{"compound": "ZrHfO4", "space_group": "#7", "system": "Si_Hf-O_i associate, polar orthorhombic phase, Hf and Zr in alternate (001) planes, charge +1, spin 1/2, about C1 symmetry, nucleus: O with 1 O at 1.31 Å, 1 Hf at 2.28 Å and 1 Zr at 2.31 Å, 1.31 Å from the atom with the most spin", "method": "r2SCAN on HSE06 geometries", "remark": "this charge is never the stable one", "¹⁷O NQCC [MHz]": -15.2, "net spin within the atom's Voronoi cell [electrons]": 0.299}
{"compound": "Σ83 (119)[1-10] symmetric tilt grain boundary in rock-salt TaC", "method": "LAK + Landauer transport", "remark": "the same calculation in r2SCAN missed its lab check on pure metals' clean boundaries", "resistance-area product [fΩ m²]": 1.74, "1 − T̄ (T̄ = mean electron transmission probability) [%]": 63.0, "ballistic Landauer conductance per unit area [×10¹⁵ S/m²]": 0.3620}